Si–N scission by HF2⁻(aq) in SiH(NH2)2-NHSiH3 (H-rich nitride/polysilazane cluster model), plus 3 explicit H2O, etchant conc. 1 M, proceeding associatively by ωB97M-V/C-PCM//B3LYP-D4 (remark: this method missed its lab check) -> Int3 adduct free energy vs. free reactants (25 °C) 29.4 kJ/mol, TS4 Gibbs energy ΔG referenced to the separate reactants at 25 °C (Si–N bond rupture) 42.3 kJ/mol, ΔG(separated reactants → product complex) at 25 °C -40.6 kJ/mol